First-principles data

ZrO2 + 6.25 at.% Ga (cation basis), orthorhombic Pbca, antipolar, with 1.56% of O sites empty to balance the dopant charge, zero external stress, random alloy modelled by one Zr30Ga2O63 SQS | HSE06 on r2SCAN+rVV10 geometries (remark: not checked against measurements) | calculated band-gap energy (counting any defect levels): 5.20 eV
α-Al2O3(0001) slab with a fluorinated surface holding 15.3 F per nm², reaction Al(OiPr)* + 2 F* → Al vacancy + AlF2(OiPr)(g) at a top Al atom (originally bonded to 3 O and 3 F), 1.37 nm² surface cell | rev-vdW-DF2//r2SCAN+rVV10 (remark: not checked against measurements) | desorption energy (E_des) of the etch product: 4.20 eV
CHCHC(CC)CHCHCC adsorbed on Ru(0001) | RPBE//rev-vdW-DF2 (remark: the same calculation in rev-vdW-DF2 missed its lab check) | energy of formation from CH4(g) and H2(g): 12.89 eV
gas-phase oxidative addition IrCp + SiH4 → IrH(SiH3)Cp | r2SCAN-D4//ωB97X-D3(BJ) (remark: the same calculation in ωB97M-V missed its lab check on transition metals' reaction enthalpies; strong spin-orbit coupling is left out) | enthalpy of reaction at 298 K: -303.8 kJ mol⁻¹
the reaction AlH(CH3)F* → Al(CH3)F* + H* on Al-terminated RuAl(100) | r2SCAN+rVV10//rev-vdW-DF2 (remark: the same calculation in rev-vdW-DF2 missed its lab check) | reaction barrier measured from the adsorbed reactant: 1.27 eV | apparent activation energy relative to the gas-phase reactant: -1.36 eV
SiH2Cl2 adsorbed on Ni/Si-terminated NiSi(111) precovered with 1.9 (Cp) per nm², 1.54 nm² cell | rev-vdW-DF2 (remark: this method missed its lab check on clean surfaces; an adsorbed state may be short-lived) | adsorbate binding energy (negative = attractive): -0.46 eV
wurtzite GaN with 8.33% Y on the cation sublattice, (0001) film, ε_xx = ε_yy = -1%, single SQS cell (Ga44Y4N48) | GGA-PBEsol (remark: not checked against measurements) | static k value perpendicular to the c-axis at fixed strain: 10.44 | ε_∥(0) for E ∥ c at fixed strain: 11.99
HfF4(100) with one added HfF4 unit, reaction Hf* + F* + Zn(C2H5)2(g) → Hf(C2H5)* + ZnF(C2H5)(g) at the added Hf atom (originally bonded to 6 F), 1.52 nm² cell | RPBE//r2SCAN+rVV10 (remark: not checked against measurements) | reaction energy of ligand uptake: 1.18 eV
hydroxylated m-HfO2(-111) surface (OH coverage: 2.3 nm⁻² terminal, 2.3 nm⁻² bridging), band of the rock of CH3 bonded to N (the 3rd highest in wavenumber of 3 such; 2 modes per cell) at the reacting site after the step O-H* + SiMe2(NMe2)2 → O-SiMe2(NMe2)* + HNMe2, cell area 1.3 nm² | GGA-PBEsol (remark: not checked against measurements; the product may have lower forms; rough, from few k-points) | sum of the two in-plane components of the infrared intensity per cell: 46 km/mol
low-cristobalite SiO2 (101) facet terminated by single silanols at 4.9/nm², O atom (in C4H12NO3Si; bonded to H and O; donating an H bond to O) of the adsorbed product of the step O-SiMe2(NMe2)* + O3 → O-SiMe(NMe2)(CH2-OOOH)* (earlier: SiMe2(NMe2)2 binds at O-H and loses NMe2 as HNMe2), θ = 0.61 nm⁻² | r2SCAN on r2SCAN+rVV10 geometries (remark: the product may have lower forms) | net Bader charge of the oxygen atom in the ground state: -0.62 e
gaseous WF3⁻, triplet, anion of: tungsten trifluoride | ωB97M-V//ωB97X-D3(BJ) (remark: the singlet is spin-contaminated, so the true gap is probably about twice this) | ΔE_elec(singlet − triplet): 0.37 eV
the gas-phase dissociation AlCl3(NMe3)⁻ (in loosely held pieces) → AlCl2(NMe3)⁻ + Cl | ωB97M-V//ωB97X-D3(BJ) (remark: not checked against measurements) | dissociation energy D_0: 4.33 eV
gas-phase electron-impact dissociative ionization CHClBr2 + e⁻ → Br⁺ + CHClBr + 2e⁻ | ωB97M-V//ωB97X-D3(BJ) | reaction threshold energy from thermochemistry at 0 K: 14.17 eV
RhNb in Pmma, (010) single crystal, transport along [001], fully diffuse surface scattering (p = 0) | PBEsol + a Boltzmann size-effect model (remark: not checked against measurements; its bulk resistivity comes from a calculation that missed its lab check; the lattice has imaginary phonons at 295 K in one or more functionals) | thin-film resistivity at 295 K and 5 nm thickness: 30.5 μΩ cm | thin-film resistivity at 295 K and 10 nm thickness: 27.9 μΩ cm | thin-film resistivity at 295 K and 20 nm thickness: 26.7 μΩ cm
a 5-layer stack of InSe in AbbA BccB AbbA BccB AbbA stacking, sites lettered from the bottom, anions in capitals | optB86b-vdW (remark: not checked against measurements) | a (constrained to the monolayer lattice constant a_ML): 4.022 Å | interlayer E_bind (per interface): 18.84 meV/Å^2 | electrostatic potential jump from the vacuum below to the vacuum above: 0.0 mV | out-of-plane polarization P_2D (positive upward): 0.000 pC/m
Al(C2H5)F2(ads) → AlF2(ads) + C2H5(ads) on mixed-terminated (Al/Ni) NiAl(110) | harmonic transition-state theory on optB88-vdW//rev-vdW-DF2 (remark: the same calculation in rev-vdW-DF2 missed its lab check on barriers) | log10(k_f/s⁻¹) at 200 °C: 3.9 | log10(k_f/s⁻¹) at 300 °C: 5.4 | log10(k_f/s⁻¹) at 400 °C: 6.5 | log10 k_b (s⁻¹ per site, unit coverages) at 300 °C: 10.6 | common logarithm of the reaction probability per molecule striking the surface from the gas at 300 °C: 0.0
diamond cubic Si in Fd-3m, interstitial C next to interstitial N, charge -1, Cs symmetry, atom: the defect's N, with 3 Si as neighbours | r²SCAN | on-site force constant along the stiffest axis (all other atoms fixed): 47.7 eV/Å² | second-largest eigenvalue of the single-atom Hessian (all other atoms frozen): 20.2 eV/Å² | minimum principal value of the onsite force-constant tensor Φ_ii (all other atoms clamped): 4.07 eV/Å²
transition state for the gas-phase protolysis reaction Zn(CH3)2 + HI → Zn(CH3)I + CH4, reaction path with 2S+1 = 1 | ωB97X-D3(BJ) | imaginary frequency magnitude: 818 cm-1 | internuclear distance R(Zn–H) of the additional bond between the two reactant fragments: 1.89 Å | bond order (Mayer) of the additional Zn···H bonding interaction between the reactants: 0.13 | Hirshfeld fragment charge (first reactant): 0.12 e
NO adsorbed at the Al-terminated γ-TiAl(110) surface | optB88-vdW//rev-vdW-DF2 (remark: the same calculation in rev-vdW-DF2 missed its lab check on binding energies) | ΔG_ads (harmonic approximation, 200 °C, 10 Pa): -2.67 eV | ΔG_ads (harmonic approximation, 300 °C, 10 Pa): -2.41 eV | ΔG_ads (harmonic approximation, 400 °C, 10 Pa): -2.15 eV
Ni3Mg2Si Laves phase | r²SCAN | lattice parameter a (hexagonal setting): 4.949 Å | lattice parameter c (hexagonal setting): 10.970 Å
aqueous Si–N bond cleavage in Si(NH2)2(OH)-NHSiH3 (Si3N4 cluster model) by H2O with the assistance of HF, 3 added explicit waters, c(etchant) = 1 mol/L, along the associative path | PBE0-D3(BJ)/SMD//B3LYP-D4 (remark: this method missed its lab check; probably overstates the barrier, as another protonated group would leave first; ωB97M-V's Si-N barriers are far below those from measured etch rates) | ΔG‡ at 25 °C (maximum rise in G from the reactants or any prior on- or off-path minimum): 49.7 kJ mol⁻¹ | base-10 logarithm of the per-bond Eyring rate in s⁻¹ at 25 °C and an etchant concentration of 1 mol L⁻¹: 4.1
gas-phase dissociative ionization e⁻ + SiMeI3 → SiMeI2⁺ + I + 2 e⁻ | CCSD(T)//ωB97X-D3(BJ) (remark: not checked against measurements) | reaction threshold energy from thermochemistry at 0 K: 9.94 eV
amorphous In-Zn oxide (In:Zn = 2:1), In atom (bonded to 5 O and 1 H; to 5 O without the defect; 2.02 Å from the defect) at an O vacancy holding two H (charge 0; as two H on metals; the missing O was bonded to 4 In; nearest metals In at 2.1 Å, In at 2.2 Å, In at 2.7 Å, In at 3.0 Å and In at 3.5 Å) | LAK on r2SCAN geometries (remark: such values missed their lab check, which had only other elements; a learned potential made the glass; the structure isn't a minimum in HSE06) | indium-115 quadrupolar coupling C_Q: -123 MHz
rock salt Al0.67Sc0.33N with Be on 8.33% of the cation sites and O on 8.33% of the anion sites, stress-free, one quasi-random Al28Sc16Be4N44O4 cell | r2SCAN+rVV10 | effective coordination number (ECN) of Al: 5.8 | average bond length of Al: 2.056 Å | effective coordination number (ECN) of Sc: 5.9 | average bond length of Sc: 2.155 Å | effective coordination number (ECN) of Be: 3.0 | average bond length of Be: 1.735 Å